Relaxed structures from a DFT study of one He atom in amorphous TiSi2O6

They can include metastable forms, forms that only their symmetry keeps from distorting, and reference structures, such as a clean host or a free molecule. Many lattices were held, and may come from another functional. Learned potentials proposed many of the starting structures, and made any amorphous part.

A cell of the film with one added He (1 He, 72 O, 24 Si and 12 Ti atoms), relaxed in r2SCAN+rVV10:
109
Lattice="11.3747 0.2908 -0.1007 0.285 11.7383 -0.0142 -0.1017 -0.0138 11.7786" pbc="T T T"
O 7.716 3.112 0.01
O 10.314 3.747 0.101
O 11.254 8.758 0.25
O 2.321 9.486 0.189
Si 0.735 9.841 0.249
He 1.757 1.373 0.264
O 4.524 11.091 0.535
O 9.528 1.278 0.63
O 2.566 4.934 0.642
Si 9.138 2.863 0.742
O 10.743 6.257 0.702
O 8.672 7.957 0.653
Si 3.852 9.621 0.697
Ti 6.275 11.476 0.85
Si 10.266 7.756 1.017
O 4.334 3.173 1.587
O 6.439 7.469 1.593
O 0.402 10.677 1.583
Si 3.078 4.163 1.952
Ti 10.322 0.484 2.057
O 6.195 1.254 2.075
O 3.979 9.226 2.237
O 6.928 10.509 2.182
O 8.961 3.172 2.32
O 1.846 3.286 2.53
Ti 7.965 7.34 2.457
Si 5.434 2.599 2.639
O 10.013 7.911 2.627
O 11.321 1.765 2.749
O 8.27 5.634 2.866
O 6.476 3.764 3.001
O 3.558 5.25 3.055
O 9.308 11.589 3.141
Si 8.038 4.088 3.275
Si 1.152 2.258 3.554
Ti 7.565 11.712 3.576
Si 4.244 9.765 3.733
O 4.676 11.342 3.845
O 2.216 1.128 4.028
O 4.612 2.198 3.983
O 7.985 8.123 4.181
O 5.409 8.83 4.336
Si 3.74 0.953 4.522
O 0.452 8.501 4.534
O 2.834 9.665 4.485
O 7.237 1.478 4.635
Ti 10.165 8.094 4.594
O 0.521 3.027 4.83
O 8.424 3.778 4.819
Ti 3.538 5.641 4.827
O 7.326 10.544 4.934
Si 6.875 8.997 5.018
O 10.43 6.456 5.245
O 2.622 7.149 5.217
Si 1.894 8.592 5.245
O 2.658 4.273 5.58
O 5.173 5.677 5.59
Si 7.748 2.576 5.705
O 3.763 0.907 6.13
Si 1.317 3.552 6.14
O 9.681 8.967 6.127
O 6.746 8.482 6.539
O 6.54 3.202 6.577
O 8.805 1.876 6.737
O 1.733 9.167 6.747
Si 10.679 6.012 6.825
O 0.423 4.572 6.992
O 1.69 2.291 7.073
Ti 5.726 4.752 7.067
O 4.265 9.856 7.211
Si 2.8 1.172 7.414
O 9.313 5.574 7.537
O 11.211 7.38 7.559
Si 10.121 8.603 7.66
Si 2.715 9.965 7.743
O 2.344 11.536 7.825
O 4.213 4.252 7.947
Ti 5.718 9.053 7.907
O 6.754 5.662 8.179
Si 8.784 1.578 8.32
O 10.78 9.888 8.373
O 8.85 8.059 8.515
O 3.696 1.71 8.646
O 10.093 0.733 8.772
O 4.799 7.707 8.776
O 7.456 0.748 8.889
Ti 8.307 6.342 8.913
O 6.51 10.285 8.936
O 8.478 2.915 9.199
Si 4.041 3.209 9.166
O 2.613 9.258 9.207
Si 10.446 11.011 9.478
O 5.473 3.124 9.926
Ti 3.543 7.92 9.989
Si 7.44 11.11 10.007
O 2.871 3.716 10.142
Ti 7.042 2.353 10.245
O 9.014 10.689 10.163
O 9.297 5.672 10.3
O 2.66 6.385 10.272
O 7.004 7.254 10.309
O 0.544 4.84 10.574
O 0.225 10.661 10.711
Si 2.128 4.961 10.844
O 6.61 0.629 11.053
Si 10.499 5.19 11.241
O 6.911 10.078 11.366
O 4.567 8.55 11.498
Ti 6.755 8.218 11.672

A cell of the film with one added He (1 He, 72 O, 24 Si and 12 Ti atoms), relaxed in r2SCAN+rVV10:
109
Lattice="11.3747 0.2908 -0.1007 0.285 11.7383 -0.0142 -0.1017 -0.0138 11.7786" pbc="T T T"
O 7.716 3.115 0.018
O 10.314 3.752 0.113
O 2.321 9.485 0.203
O 11.252 8.764 0.262
Si 0.736 9.844 0.26
O 4.524 11.092 0.546
O 9.529 1.282 0.636
Si 9.138 2.867 0.75
O 2.572 4.947 0.654
O 10.747 6.262 0.716
O 8.672 7.957 0.665
Si 3.852 9.621 0.71
Ti 6.275 11.477 0.86
Si 10.266 7.76 1.03
O 4.336 3.179 1.596
O 6.439 7.47 1.606
O 0.404 10.683 1.593
Si 3.08 4.168 1.961
Ti 10.321 0.489 2.064
O 6.192 1.255 2.084
O 3.978 9.228 2.25
O 6.926 10.51 2.192
O 8.96 3.173 2.329
O 1.845 3.288 2.529
Ti 7.965 7.342 2.469
Si 5.434 2.601 2.649
O 10.012 7.915 2.639
O 11.319 1.773 2.754
O 8.27 5.635 2.878
O 6.476 3.765 3.011
O 3.557 5.251 3.07
O 9.305 11.595 3.146
Si 8.038 4.089 3.285
Si 1.151 2.264 3.558
Ti 7.563 11.713 3.585
Si 4.242 9.766 3.746
O 4.673 11.343 3.857
O 2.215 1.135 4.033
O 4.61 2.2 3.992
O 7.985 8.123 4.194
O 5.408 8.831 4.348
Si 3.738 0.956 4.53
O 0.451 8.501 4.549
O 2.833 9.665 4.5
O 7.232 1.478 4.646
Ti 10.164 8.097 4.607
O 0.522 3.035 4.833
O 8.423 3.777 4.829
Ti 3.539 5.641 4.842
O 7.327 10.545 4.943
Si 6.875 8.998 5.029
O 2.621 7.147 5.231
O 10.427 6.458 5.256
Si 1.893 8.591 5.259
He 11.455 11.823 5.501
O 2.661 4.271 5.595
O 5.174 5.679 5.605
Si 7.746 2.575 5.715
O 3.757 0.908 6.138
Si 1.315 3.554 6.148
O 9.68 8.969 6.141
O 6.746 8.484 6.549
O 6.539 3.202 6.589
O 8.803 1.875 6.746
Si 10.677 6.014 6.836
O 1.734 9.163 6.762
O 0.423 4.574 7
O 1.68 2.289 7.078
Ti 5.726 4.752 7.082
O 4.265 9.86 7.224
Si 2.793 1.173 7.422
O 9.312 5.576 7.549
O 11.21 7.38 7.571
Si 10.122 8.604 7.673
Si 2.714 9.966 7.756
O 2.339 11.535 7.834
Ti 5.718 9.055 7.917
O 4.212 4.253 7.961
O 6.754 5.659 8.196
Si 8.784 1.577 8.329
O 10.784 9.887 8.386
O 8.851 8.061 8.529
O 3.688 1.712 8.653
O 10.095 0.732 8.778
O 4.799 7.708 8.785
O 7.458 0.746 8.899
Ti 8.308 6.343 8.925
O 6.512 10.284 8.948
O 8.48 2.913 9.209
Si 4.039 3.207 9.177
O 2.615 9.261 9.221
Si 10.449 11.012 9.489
O 5.471 3.116 9.934
Ti 3.546 7.922 10
Si 7.443 11.11 10.018
O 2.873 3.716 10.158
O 9.017 10.69 10.175
Ti 7.044 2.353 10.255
O 9.301 5.677 10.312
O 2.664 6.385 10.277
O 7.003 7.252 10.322
O 0.548 4.844 10.587
O 0.227 10.665 10.722
Si 2.132 4.964 10.855
O 6.614 0.629 11.064
Si 10.503 5.196 11.254
O 6.913 10.078 11.377
O 4.567 8.549 11.511
Ti 6.756 8.218 11.684

A cell of the film with one added He (1 He, 72 O, 24 Si and 12 Ti atoms), relaxed in r2SCAN+rVV10:
109
Lattice="11.3747 0.2908 -0.1007 0.285 11.7383 -0.0142 -0.1017 -0.0138 11.7786" pbc="T T T"
O 7.713 3.11 0.023
O 10.312 3.746 0.108
O 11.244 8.761 0.246
O 2.32 9.48 0.196
Si 0.733 9.839 0.251
O 4.524 11.09 0.538
O 9.525 1.278 0.645
O 2.573 4.929 0.647
O 10.744 6.258 0.711
O 8.668 7.951 0.658
Si 3.851 9.619 0.701
Si 9.137 2.864 0.753
Ti 6.275 11.472 0.857
Si 10.264 7.757 1.021
O 4.34 3.164 1.588
O 6.437 7.467 1.599
O 0.401 10.673 1.587
Si 3.083 4.151 1.952
Ti 10.321 0.479 2.066
O 6.201 1.25 2.084
He 1.77 7.318 2.224
O 3.984 9.225 2.24
O 6.928 10.506 2.19
O 8.965 3.178 2.331
O 1.848 3.271 2.521
Ti 7.963 7.341 2.463
Si 5.439 2.595 2.645
O 10.012 7.915 2.631
O 11.319 1.759 2.763
O 8.266 5.637 2.878
O 6.477 3.762 3.007
O 3.561 5.233 3.062
O 9.307 11.583 3.152
Si 8.038 4.09 3.285
Si 1.153 2.255 3.558
Ti 7.564 11.713 3.585
Si 4.244 9.762 3.738
O 4.674 11.339 3.85
O 2.217 1.128 4.038
O 4.615 2.195 3.988
O 7.984 8.127 4.186
O 5.407 8.827 4.343
Si 3.742 0.951 4.528
O 0.444 8.51 4.549
O 2.832 9.659 4.486
O 7.24 1.479 4.643
Ti 10.16 8.099 4.601
O 0.527 3.036 4.829
O 8.421 3.781 4.829
Ti 3.54 5.638 4.831
O 7.32 10.546 4.943
Si 6.873 8.998 5.026
O 2.612 7.142 5.211
Si 1.891 8.589 5.25
O 10.427 6.46 5.251
O 2.667 4.27 5.59
O 5.173 5.681 5.596
Si 7.747 2.578 5.714
O 3.767 0.905 6.136
Si 1.321 3.554 6.143
O 9.674 8.968 6.136
O 6.746 8.48 6.545
O 6.534 3.201 6.582
O 8.802 1.882 6.747
Si 10.682 6.015 6.83
O 1.743 9.161 6.754
O 0.428 4.576 6.994
O 1.688 2.289 7.072
Ti 5.725 4.754 7.073
O 4.272 9.856 7.221
Si 2.801 1.171 7.417
O 9.32 5.573 7.548
O 11.212 7.383 7.564
Si 10.121 8.605 7.667
Si 2.72 9.964 7.75
O 2.346 11.534 7.828
Ti 5.721 9.048 7.916
O 4.215 4.258 7.958
O 6.759 5.663 8.182
Si 8.781 1.581 8.33
O 10.78 9.89 8.378
O 8.853 8.059 8.524
O 3.696 1.713 8.648
O 10.091 0.735 8.779
O 4.795 7.703 8.78
O 7.455 0.748 8.898
Ti 8.31 6.341 8.92
O 6.514 10.281 8.944
O 8.475 2.916 9.21
Si 4.04 3.209 9.172
O 2.615 9.259 9.214
Si 10.447 11.013 9.484
O 5.47 3.123 9.937
Ti 3.542 7.917 9.995
Si 7.442 11.11 10.015
O 2.866 3.713 10.145
O 9.017 10.691 10.172
Ti 7.04 2.354 10.257
O 9.296 5.673 10.311
O 2.658 6.383 10.28
O 7.001 7.254 10.312
O 0.543 4.839 10.584
O 0.228 10.664 10.715
Si 2.127 4.959 10.85
O 6.61 0.628 11.062
Si 10.499 5.19 11.251
O 6.912 10.076 11.374
O 4.566 8.548 11.502
Ti 6.753 8.215 11.678

A cell of the film with one added He (1 He, 72 O, 24 Si and 12 Ti atoms), relaxed in r2SCAN+rVV10:
109
Lattice="11.3747 0.2908 -0.1007 0.285 11.7383 -0.0142 -0.1017 -0.0138 11.7786" pbc="T T T"
O 7.713 3.112 0.021
He 5.425 5.309 0.005
O 10.311 3.746 0.109
O 2.325 9.483 0.198
O 11.257 8.758 0.257
Si 0.739 9.84 0.256
O 4.528 11.091 0.542
O 9.524 1.278 0.646
O 2.557 4.93 0.653
O 10.748 6.256 0.708
O 8.676 7.954 0.658
Si 3.856 9.619 0.704
Si 9.136 2.864 0.754
Ti 6.278 11.479 0.857
Si 10.27 7.754 1.023
O 4.324 3.164 1.598
O 6.443 7.484 1.602
O 0.404 10.677 1.59
Si 3.07 4.157 1.96
Ti 10.32 0.48 2.067
O 6.194 1.256 2.083
O 3.984 9.225 2.244
O 6.93 10.512 2.19
O 8.959 3.178 2.331
O 1.836 3.279 2.533
Ti 7.968 7.345 2.464
Si 5.431 2.598 2.647
O 10.016 7.91 2.632
O 11.315 1.759 2.766
O 8.261 5.638 2.874
O 6.47 3.766 3.003
O 3.554 5.243 3.063
O 9.307 11.584 3.154
Si 8.031 4.092 3.283
Si 1.148 2.255 3.565
Ti 7.564 11.713 3.588
Si 4.248 9.762 3.74
O 4.677 11.34 3.853
O 2.217 1.128 4.036
O 4.615 2.196 3.995
O 7.991 8.126 4.19
O 5.413 8.828 4.343
Si 3.742 0.951 4.531
O 0.456 8.5 4.54
O 2.839 9.659 4.493
O 7.239 1.481 4.644
Ti 10.169 8.095 4.602
O 0.521 3.027 4.84
O 8.414 3.784 4.828
Ti 3.539 5.636 4.836
O 7.325 10.546 4.946
Si 6.879 8.997 5.028
O 2.622 7.143 5.226
O 10.434 6.457 5.253
Si 1.897 8.588 5.252
O 2.662 4.267 5.59
O 5.174 5.672 5.598
Si 7.747 2.579 5.715
O 3.763 0.903 6.139
Si 1.318 3.55 6.15
O 9.689 8.97 6.134
O 6.748 8.48 6.548
O 6.537 3.199 6.59
O 8.808 1.883 6.745
Si 10.684 6.013 6.833
O 1.738 9.164 6.754
O 0.427 4.572 7.001
O 1.687 2.287 7.081
Ti 5.726 4.751 7.079
O 4.269 9.852 7.223
Si 2.799 1.169 7.422
O 9.319 5.576 7.546
O 11.218 7.381 7.566
Si 10.129 8.605 7.667
Si 2.718 9.961 7.752
O 2.346 11.531 7.834
Ti 5.721 9.047 7.919
O 4.212 4.256 7.959
O 6.758 5.664 8.187
Si 8.788 1.58 8.327
O 10.788 9.889 8.381
O 8.858 8.062 8.521
O 3.695 1.71 8.653
O 10.098 0.734 8.777
O 4.797 7.702 8.785
O 7.461 0.748 8.895
Ti 8.311 6.346 8.92
O 6.513 10.284 8.944
O 8.483 2.915 9.21
Si 4.042 3.207 9.174
O 2.613 9.253 9.215
Si 10.452 11.012 9.484
O 5.476 3.119 9.929
Ti 3.543 7.916 9.999
Si 7.445 11.112 10.012
O 2.874 3.714 10.155
O 9.019 10.691 10.169
Ti 7.046 2.354 10.253
O 9.296 5.673 10.309
O 2.66 6.382 10.284
O 7.011 7.268 10.307
O 0.543 4.834 10.578
O 0.229 10.663 10.719
Si 2.126 4.957 10.853
O 6.614 0.63 11.059
Si 10.499 5.188 11.248
O 6.919 10.082 11.375
O 4.571 8.549 11.503
Ti 6.763 8.224 11.677

A cell of the film with one added He (1 He, 72 O, 24 Si and 12 Ti atoms), relaxed in r2SCAN+rVV10:
109
Lattice="11.3747 0.2908 -0.1007 0.285 11.7383 -0.0142 -0.1017 -0.0138 11.7786" pbc="T T T"
O 7.761 3.037 -0.045
O 10.326 3.679 0.121
O 2.381 9.437 0.153
Si 0.795 9.819 0.236
O 11.295 8.75 0.274
O 2.395 5.086 0.631
O 8.705 7.934 0.64
O 4.567 11.059 0.609
O 9.497 1.189 0.735
O 10.754 6.226 0.661
Si 3.903 9.587 0.717
Si 9.143 2.79 0.757
Ti 6.288 11.597 0.863
Si 10.298 7.725 1.004
O 4.212 3.464 1.582
O 6.469 7.534 1.606
O 0.537 10.684 1.569
O 5.926 1.497 1.664
Si 2.93 4.376 1.965
Ti 10.425 0.429 2.106
O 8.921 3.15 2.317
O 4.004 9.176 2.255
O 7.1 10.811 2.293
Ti 7.999 7.336 2.447
Si 5.324 2.738 2.502
O 1.758 3.431 2.558
O 10.047 7.876 2.619
O 11.342 1.81 2.701
O 8.276 5.627 2.844
O 6.438 3.81 2.937
O 3.372 5.483 3.067
Si 7.997 4.086 3.245
O 9.623 11.448 3.365
Si 1.133 2.328 3.545
Si 4.262 9.762 3.739
O 4.633 11.348 3.816
Ti 7.868 11.56 3.788
O 4.619 2.215 3.868
O 2.221 1.209 3.984
O 8.013 8.11 4.18
O 5.463 8.873 4.343
Si 3.751 0.994 4.456
O 7.266 1.45 4.54
O 2.862 9.611 4.495
Ti 10.199 8.063 4.595
O 0.491 8.451 4.551
O 0.475 3.031 4.846
O 8.358 3.777 4.798
Ti 3.509 5.675 4.866
Si 6.906 8.926 5.081
O 7.428 10.459 5.134
O 10.451 6.429 5.256
Si 1.908 8.592 5.301
O 2.634 7.151 5.416
O 2.665 4.237 5.531
O 5.189 5.648 5.535
Si 7.716 2.545 5.663
O 3.797 0.977 6.071
Si 1.32 3.549 6.129
O 9.707 8.934 6.128
O 6.49 3.138 6.533
O 6.722 8.33 6.563
O 8.772 1.819 6.683
Si 10.721 6.009 6.841
O 1.719 9.267 6.754
O 0.48 4.587 7.008
Ti 5.744 4.739 7.021
O 1.692 2.288 7.054
O 4.306 9.812 7.221
Si 2.858 1.226 7.377
O 9.369 5.558 7.567
O 11.259 7.382 7.556
Si 10.153 8.588 7.665
Si 2.758 10 7.742
O 2.453 11.579 7.825
O 4.225 4.348 7.942
Ti 5.726 8.961 7.939
O 6.792 5.649 8.115
Si 8.772 1.533 8.274
O 10.793 9.881 8.372
O 8.898 8.03 8.529
O 3.736 1.816 8.596
O 10.094 0.715 8.749
O 4.749 7.669 8.813
O 7.459 0.695 8.856
Ti 8.319 6.318 8.914
O 6.555 10.188 8.95
O 8.458 2.883 9.126
Si 4.062 3.3 9.162
O 2.618 9.299 9.203
Si 10.462 11.001 9.478
O 5.5 3.184 9.907
He 4.259 11.374 9.882
Ti 3.492 7.948 10.016
Si 7.452 11.063 10.01
Ti 7.038 2.33 10.194
O 2.908 3.804 10.167
O 2.536 6.449 10.23
O 9.036 10.685 10.178
O 9.232 5.585 10.325
O 7.019 7.274 10.267
O 0.488 4.779 10.506
O 0.248 10.642 10.708
Si 2.055 5.012 10.814
O 6.567 0.603 10.984
Si 10.47 5.123 11.231
O 6.949 10.075 11.418
O 4.606 8.528 11.498
Ti 6.779 8.225 11.653

A cell of the film with one added He (1 He, 72 O, 24 Si and 12 Ti atoms), relaxed in r2SCAN+rVV10:
109
Lattice="11.3747 0.2908 -0.1007 0.285 11.7383 -0.0142 -0.1017 -0.0138 11.7786" pbc="T T T"
O 7.756 3.045 -0.019
O 10.316 3.699 0.162
O 2.364 9.415 0.169
O 11.267 8.769 0.308
Si 0.786 9.823 0.252
O 4.529 11.081 0.533
O 9.511 1.196 0.726
O 2.362 5.076 0.675
O 10.749 6.241 0.679
O 8.685 7.931 0.664
Si 3.889 9.605 0.707
Si 9.138 2.792 0.779
Ti 6.247 11.606 0.867
Si 10.278 7.734 1.03
O 4.164 3.453 1.647
O 6.451 7.515 1.625
O 0.55 10.706 1.578
O 5.878 1.492 1.698
Si 2.888 4.377 2.019
Ti 10.418 0.433 2.109
O 8.894 3.111 2.345
O 4.025 9.233 2.251
O 7.038 10.804 2.298
Ti 7.98 7.308 2.464
Si 5.29 2.73 2.551
O 1.707 3.45 2.625
O 10.022 7.87 2.645
O 11.308 1.81 2.751
O 8.269 5.596 2.84
O 6.414 3.799 2.967
O 3.338 5.489 3.113
Si 7.978 4.064 3.265
O 9.589 11.428 3.328
Si 1.102 2.323 3.598
Si 4.25 9.762 3.759
Ti 7.842 11.552 3.776
O 4.607 2.209 3.93
O 4.614 11.345 3.886
O 2.203 1.203 3.998
O 7.983 8.052 4.208
O 5.442 8.858 4.36
Si 3.721 0.994 4.507
O 2.841 9.572 4.487
O 7.26 1.431 4.566
Ti 10.176 8.044 4.619
O 0.469 8.432 4.582
O 8.343 3.765 4.818
O 0.454 2.991 4.923
Ti 3.478 5.664 4.915
Si 6.889 8.903 5.09
O 7.44 10.426 5.105
O 10.432 6.411 5.281
Si 1.889 8.58 5.326
O 2.607 7.138 5.473
O 2.634 4.222 5.576
O 5.158 5.631 5.582
Si 7.705 2.531 5.686
O 3.728 0.99 6.12
O 9.674 8.921 6.144
Si 1.297 3.538 6.195
O 6.48 3.124 6.557
O 6.7 8.346 6.587
O 8.761 1.813 6.71
He 6.037 0.246 6.849
O 1.704 9.281 6.767
Si 10.694 6.005 6.87
O 0.454 4.587 7.055
Ti 5.72 4.713 7.061
O 1.67 2.304 7.156
O 4.283 9.828 7.246
Si 2.823 1.219 7.451
O 9.337 5.559 7.588
O 11.229 7.382 7.581
Si 10.12 8.586 7.683
Si 2.735 9.998 7.774
O 2.414 11.572 7.887
O 4.202 4.297 7.979
Ti 5.707 8.979 7.962
O 6.765 5.624 8.156
Si 8.771 1.539 8.304
O 10.765 9.882 8.381
O 8.866 8.03 8.55
O 3.723 1.77 8.676
O 10.091 0.716 8.775
O 4.741 7.67 8.823
O 7.465 0.703 8.903
Ti 8.292 6.315 8.941
O 6.532 10.207 8.98
O 8.457 2.893 9.149
Si 4.048 3.268 9.217
O 2.604 9.28 9.226
Si 10.45 10.998 9.496
O 5.492 3.174 9.95
Ti 3.489 7.932 10.035
Si 7.445 11.064 10.043
Ti 7.04 2.333 10.222
O 2.899 3.781 10.223
O 9.028 10.678 10.202
O 9.222 5.592 10.347
O 2.546 6.426 10.265
O 6.999 7.272 10.293
O 0.478 4.78 10.53
O 0.244 10.633 10.717
Si 2.045 4.998 10.854
O 6.573 0.607 11.021
Si 10.461 5.135 11.255
O 6.937 10.074 11.441
O 4.597 8.526 11.511
Ti 6.762 8.225 11.678

A cell of the film with one added He (1 He, 72 O, 24 Si and 12 Ti atoms), relaxed in r2SCAN+rVV10:
109
Lattice="11.8276 0.0643 -0.23 0.0642 11.7037 0.0183 -0.2289 0.0183 12.0015" pbc="T T T"
Ti 5.129 7.817 -0.071
Ti 2.187 4.883 0.01
Si 2.808 9.718 0.144
O 10.566 4.497 0.216
O 2.487 11.287 0.32
O 6.607 0.19 0.398
O 6.838 8.18 0.411
Ti 5.312 3.992 0.64
O 9.16 0.429 0.928
O 4.036 6.963 1.159
O 6.313 5.34 1.37
O 2.261 1.924 1.52
He 11.233 8.799 1.501
O 2.553 9.016 1.615
Si 7.768 11.742 1.618
Si 1.987 0.342 1.67
O 2.198 4.532 1.794
O 0.391 0.122 1.878
Ti 10.691 1.112 1.893
O 4.495 3.205 2.034
Ti 10.313 4.515 2.019
Ti 6.919 8.67 2.132
O 7.807 10.248 2.224
Si 2.893 3.169 2.344
Si 3.692 8.08 2.303
O 10.825 2.843 2.371
O 8.587 4.747 2.508
O 5.135 8.875 2.461
Si 7.213 5.581 2.716
O 7.354 1.087 2.783
O 7.556 7.165 2.907
O 2.941 11.482 2.91
O 11.335 5.647 3.005
O 10.065 0.501 3.494
O 3.296 7.563 3.776
O 2.67 2.99 3.92
O 5.243 0.121 3.99
O 6.386 5.12 4.031
Si 6.534 1.085 4.177
Si 3.775 11.38 4.287
O 0.634 1.417 4.537
O 10.731 8.137 4.507
O 6.182 2.599 4.557
Ti 11.04 6.338 4.65
O 0.364 10.412 4.789
Ti 11.189 0.331 4.881
O 3.655 9.906 4.919
Si 2.071 1.972 5.014
Si 6.253 4.054 5.235
Si 3.777 8.308 5.151
O 3.083 0.743 5.309
O 9.59 5.492 5.292
O 7.412 0.522 5.422
Si 11.296 9.381 5.362
O 5.329 7.969 5.508
O 10.149 10.416 5.927
O 4.872 4.209 6.084
O 0.504 6.087 6.146
O 7.492 4.259 6.279
O 1.855 2.755 6.375
O 2.885 7.77 6.379
O 6.328 10.151 6.48
Si 8.991 4.788 6.628
O 10.899 1.019 6.687
Si 6.153 8.592 6.757
O 0.32 8.724 6.837
Si 6.962 11.582 6.838
O 7.575 7.837 6.945
O 9.927 3.545 7.061
Ti 1.339 7.322 7.199
O 5.726 0.768 7.487
Ti 10.051 11.354 7.604
Si 4.578 4.345 7.676
O 9.042 5.893 7.831
O 8.245 11.411 7.803
Si 2.238 2.756 7.93
O 3.01 4.187 8.1
O 5.005 5.819 8.06
Ti 10.861 2.538 8.249
O 5.336 8.388 8.158
O 3.313 1.594 8.341
Si 8.238 7.208 8.307
O 5.389 3.178 8.479
Si 4.924 1.615 8.6
O 10.914 10.101 8.572
O 0.836 2.608 8.696
Si 5.49 7.006 9
O 1.293 7.261 9.027
O 10.214 0.948 9.143
O 9.056 8.354 9.07
O 7.057 6.771 9.331
O 10.427 3.513 9.726
Si 10.194 9.264 9.768
O 5.264 1.027 10.072
O 4.65 7.016 10.36
O 7.862 1.247 10.521
Si 0.921 7.729 10.538
O 11.185 8.2 10.464
Ti 9.492 0.593 10.842
O 9.649 10.451 10.764
O 1.705 9.082 10.969
Si 6.38 1.319 11.204
Si 11.02 3.413 11.229
O 0.793 3.651 11.422
O 1.297 6.522 11.547
O 3.685 4.468 11.576
O 10.652 1.871 11.751
O 6.143 2.79 11.833
O 4.134 9.453 11.752

A cell of the film with one added He (1 He, 72 O, 24 Si and 12 Ti atoms), relaxed in r2SCAN+rVV10:
109
Lattice="11.8276 0.0643 -0.23 0.0642 11.7037 0.0183 -0.2289 0.0183 12.0015" pbc="T T T"
Ti 5.125 7.82 -0.068
Ti 2.181 4.888 0.016
Si 2.804 9.723 0.146
O 10.559 4.504 0.22
O 2.485 11.293 0.325
O 6.603 0.189 0.405
O 6.836 8.18 0.411
Ti 5.305 3.994 0.648
O 9.156 0.433 0.934
O 4.033 6.967 1.163
O 6.308 5.339 1.379
O 2.254 1.93 1.526
O 2.551 9.022 1.618
Si 7.765 11.743 1.624
Si 1.983 0.346 1.674
O 2.19 4.538 1.8
O 0.387 0.126 1.883
Ti 10.688 1.118 1.897
O 4.487 3.21 2.043
Ti 10.31 4.519 2.023
Ti 6.918 8.67 2.132
O 7.807 10.248 2.227
Si 3.691 8.085 2.306
O 10.827 2.848 2.374
Si 2.885 3.175 2.351
O 8.584 4.748 2.512
O 5.134 8.879 2.462
Si 7.21 5.582 2.723
O 7.352 1.085 2.79
O 7.551 7.167 2.911
O 2.938 11.488 2.915
O 11.331 5.654 3.006
O 10.062 0.509 3.499
O 3.295 7.568 3.779
O 2.662 2.996 3.927
O 5.239 0.124 3.997
O 6.387 5.123 4.041
Si 6.532 1.085 4.184
Si 3.771 11.384 4.293
O 0.629 1.422 4.545
O 10.722 8.145 4.506
O 6.185 2.6 4.563
Ti 11.035 6.346 4.65
O 0.357 10.418 4.796
Ti 11.184 0.337 4.888
O 3.649 9.91 4.923
Si 2.067 1.977 5.022
Si 6.255 4.054 5.244
Si 3.771 8.313 5.156
O 3.079 0.748 5.314
O 9.585 5.498 5.292
O 7.408 0.521 5.43
Si 11.287 9.386 5.365
O 5.323 7.974 5.517
O 10.143 10.422 5.934
O 4.874 4.205 6.093
O 0.497 6.092 6.147
O 7.494 4.259 6.287
O 1.852 2.76 6.383
O 2.876 7.771 6.38
O 6.322 10.154 6.496
Si 8.993 4.794 6.631
O 10.896 1.023 6.695
Si 6.148 8.594 6.766
O 0.309 8.726 6.839
Si 6.959 11.584 6.847
O 7.57 7.838 6.951
O 9.933 3.553 7.062
Ti 1.331 7.326 7.202
O 5.723 0.772 7.495
Ti 10.048 11.358 7.612
Si 4.578 4.345 7.685
O 9.046 5.899 7.833
O 8.242 11.415 7.813
Si 2.236 2.761 7.937
He 2.81 10.28 7.979
O 3.009 4.191 8.107
O 5.008 5.819 8.064
O 5.334 8.387 8.17
O 3.31 1.598 8.348
Ti 10.859 2.543 8.254
Si 8.238 7.211 8.311
O 5.387 3.179 8.492
Si 4.92 1.617 8.61
O 10.913 10.106 8.58
O 0.834 2.613 8.705
Si 5.493 7.003 9.008
O 1.281 7.269 9.031
O 10.209 0.954 9.149
O 9.053 8.36 9.073
O 7.06 6.77 9.337
O 10.423 3.519 9.73
Si 10.19 9.27 9.775
O 5.257 1.025 10.081
O 4.652 7.009 10.368
O 7.855 1.252 10.527
Si 0.914 7.735 10.543
O 11.178 8.207 10.477
Ti 9.485 0.599 10.848
O 9.641 10.458 10.768
O 1.7 9.088 10.972
Si 6.374 1.319 11.212
Si 11.015 3.419 11.234
O 0.787 3.657 11.428
O 3.678 4.471 11.584
O 1.293 6.527 11.55
O 10.646 1.877 11.757
O 6.134 2.789 11.843
O 4.13 9.455 11.752
